Calculated properties

The initial uptake of MoCl5 after the inhibitor butanal (100 Pa; a layer with a one-molecule gap in each cell wherever it stays) on bare Mo(110) versus methylated amorphous SiO2 (a model of SiOCH), with 2.8 Si-CH3 and 1.4 OH per nm² (precursor at 10 Pa) was studied in transition-state theory on r2SCAN+rVV10 (no better than guessing on published processes) (remark: this method missed its lab check on sticking probabilities; first steps on ideal surfaces, not a film's selectivity; one patch of a glass that a learned potential made; the slab may have a lower form; this approach missed its lab check on selectivity; uptake on Mo(110) is rough), where its base-10 logarithm of the uptake rate on Mo(110) relative to SiOCH at 250 °C equals 3.3 and its base-10 logarithm of the uptake rate on Mo(110) relative to SiOCH at 400 °C equals 3.7.